Computed values

formula	symmetry	case	method	work function [eV]
MnGaB	No. 65	(1 1 0) slab, thickness t = 11.1 Å	HSEsol	4.52
Hf2TaTe6	C2/m	sheet, 1 layer	DFT-LDA	4.72